ωB97M-V/SMD//B3LYP-D4 with no outer waters gives aqueous-phase [Co(C6H5O7)(H2O)3] (octahedral, singlet, ligand bound by 1 alcohol O and 2 carboxyl O, protonated at carboxyl O; ligand, in any protonation state: citrate) a Wiberg bond order from Co to the ligand's alcohol O of 0.53, a lowest Wiberg bond order from Co to the ligand's carboxyl O of 0.44, a highest Wiberg bond order from Co to the ligand's carboxyl O of 0.45, a lowest Wiberg bond order from Co to water of 0.24 and a highest Wiberg bond order from Co to water of 0.28.